Crystal, Symmetry, Case, Method, Remark, Result
SrHfPd2Al, I-4m2, -, DFT-r2SCAN, -, "density of states within about 0.2 eV of the Fermi level 0.867 states/eV per atom; Drude plasma energy (mean over directions) 3.740 eV; Drude plasma energy (in the basal plane) 4.085 eV; Drude plasma energy (along c) 2.929 eV; resistivity times mean free path, ρλ (mean over directions) 13.36 10⁻¹⁶ Ω m²; resistivity times mean free path, ρλ (in the basal plane) 11.77 10⁻¹⁶ Ω m²"
PrIrPt, Imma, -3% uniaxial strain along [100], MVS, -, density of states within about 0.2 eV of the Fermi level 0.908 states/eV per atom; spin polarisation near the Fermi level 38.19 %; largest spin moment on one atom 2.014 μB
Lu2Rh2Sb, Immm, -, OFR2, -, density of states within about 0.2 eV of the Fermi level 0.407 states/eV per atom
CaAuGe, P63/mmc, -, DFT-HSE06, -, density of states within about 0.2 eV of the Fermi level 0.593 states/eV per atom
Y2Al2Se, R-3m, -, DFT-HSE06, -, density of states within about 0.2 eV of the Fermi level 0.282 states/eV per atom
V2GaC MAX phase, -, "[11-20] axis strained by +3.6%, remaining dimensions unchanged", DFT-HSE06, -, "density of states within about 0.2 eV of the Fermi level 0.429 states/eV per atom; energy relative to the unstrained cell 16.69 meV/atom; uniaxial stress, positive in tension 12.03 GPa"
TiRh2Al3, P4/mmm, -0.75% biaxial strain in the (001) plane, DFT-HSE06, -, "density of states within about 0.2 eV of the Fermi level 0.296 states/eV per atom; energy relative to the unstrained cell 1.302 meV/atom; mean in-plane stress, positive in tension -1.797 GPa"
Ca2ZnNi2, Immm, -, HSEsol, -, density of states within about 0.2 eV of the Fermi level 0.377 states/eV per atom
TiIrRhPt, Pmmm, -, WC+SOC, -, density of states within about 0.2 eV of the Fermi level 0.521 states/eV per atom; mean Fermi velocity 4.980 10⁵ m/s
CuNiSb, P4/nmm, -, DFT-r2SCAN, -, "density of states within about 0.2 eV of the Fermi level 0.580 states/eV per atom; Drude plasma energy (mean over directions) 5.827 eV; Drude plasma energy (in the basal plane) 5.882 eV; Drude plasma energy (along c) 5.714 eV; resistivity times mean free path, ρλ (mean over directions) 8.965 10⁻¹⁶ Ω m²; resistivity times mean free path, ρλ (in the basal plane) 8.596 10⁻¹⁶ Ω m²"
ZrWSe3Te, P3m1, 4 GPa, sX-LDA, -, density of states within about 0.2 eV of the Fermi level 0.363 states/eV per atom
VTi2SiC4, P3m1, uniaxial [11-20] strain of -1.5%, DFT-PBEsol, -, "density of states within about 0.2 eV of the Fermi level 0.349 states/eV per atom; energy relative to the unstrained cell 1.931 meV/atom; uniaxial stress, positive in tension -3.562 GPa"
ordered Sr0.5Ca0.5Co2Ge2, Cmmm, -, r2SCAN+rVV10, -, density of states within about 0.2 eV of the Fermi level 0.367 states/eV per atom
Ta2Cu3IrAl2, P4mm, -, BEEF-vdW, -, density of states within about 0.2 eV of the Fermi level 0.469 states/eV per atom
V3P, Pm-3n, -, DFT-PBEsol, -, density of states within about 0.2 eV of the Fermi level 0.667 states/eV per atom; shear modulus (Hill average) 137.0 GPa; Young's modulus (Hill average) 343.2 GPa; elastic constant C11 423.3 GPa; elastic constant C12 135.1 GPa; elastic constant C44 132.4 GPa
ZrTi2NbN4, R3m, -, DFT-HSE06, -, density of states within about 0.2 eV of the Fermi level 0.332 states/eV per atom
Mg2PtPd, Cmmm, -, r2SCAN+SOC, -, density of states within about 0.2 eV of the Fermi level 0.221 states/eV per atom; mean Fermi velocity 9.957 10⁵ m/s
Sc3SnO, Pm-3m, fixed La3SnO cell, DFT-PBEsol, -, density of states within about 0.2 eV of the Fermi level 1.604 states/eV per atom
Hf3TaPd2, P4mm, fixed Hf3ZrPd2 cell, DFT-r2SCAN, -, "density of states within about 0.2 eV of the Fermi level 0.648 states/eV per atom; Drude plasma energy (mean over directions) 3.600 eV; Drude plasma energy (in the basal plane) 4.059 eV; Drude plasma energy (along c) 2.438 eV; resistivity times mean free path, ρλ (mean over directions) 17.05 10⁻¹⁶ Ω m²; resistivity times mean free path, ρλ (in the basal plane) 13.69 10⁻¹⁶ Ω m²"
BaYZn2Ge2, P-3m1, -, DFT-HSE06, -, density of states within about 0.2 eV of the Fermi level 0.512 states/eV per atom
Au2Cu, I4/mcm, -, DFT (LDA), doubtful, density of states within about 0.2 eV of the Fermi level 0.330 states/eV per atom
Ag2Al, Cmcm, -, r2SCAN+rVV10, -, density of states within about 0.2 eV of the Fermi level 0.268 states/eV per atom
CaRhSn5, P4/mmm, -, DFT (LDA), -, density of states within about 0.2 eV of the Fermi level 0.352 states/eV per atom
V7Re, I4/mmm, -, DFT-r2SCAN, -, density of states within about 0.2 eV of the Fermi level 1.340 states/eV per atom
Ti4CN3, P-3m1, -, DFT (LDA), -, density of states within about 0.2 eV of the Fermi level 0.355 states/eV per atom
ordered W0.5Mo0.5Rh3, P-6m2, -, vdW-DF2, -, density of states within about 0.2 eV of the Fermi level 0.837 states/eV per atom
LaGe2, I41/amd, fixed LaSi2 cell, DFT-PBEsol, -, "density of states within about 0.2 eV of the Fermi level 0.472 states/eV per atom; Drude plasma energy (mean over directions) 5.035 eV; Drude plasma energy (in the basal plane) 4.954 eV; Drude plasma energy (along c) 5.194 eV; resistivity times mean free path, ρλ (mean over directions) 13.34 10⁻¹⁶ Ω m²; resistivity times mean free path, ρλ (in the basal plane) 13.57 10⁻¹⁶ Ω m²"
CaNiZnSi2, I-4m2, -, HSE12s, -, density of states within about 0.2 eV of the Fermi level 0.272 states/eV per atom; shear modulus (Hill average) 58.53 GPa; Young's modulus (Hill average) 145.9 GPa; elastic constant C11 173.1 GPa; elastic constant C12 39.12 GPa; elastic constant C13 62.12 GPa
NiTaP2, P63/mmc, -, DFT (LDA), -, density of states within about 0.2 eV of the Fermi level 0.391 states/eV per atom
SrLaGa4, I-4m2, fixed SrLaSi4 cell, HISS, -, density of states within about 0.2 eV of the Fermi level 0.546 states/eV per atom
NbRu2Mo5, I4/mmm, -, DFT-r2SCAN, -, density of states within about 0.2 eV of the Fermi level 1.176 states/eV per atom
TiNi2Pb, Fm-3m, on the lattice of TiNi2Sn, OFR2, -, density of states within about 0.2 eV of the Fermi level 0.598 states/eV per atom; mean Fermi velocity 3.440 10⁵ m/s; largest spin moment on one atom 0.000 μB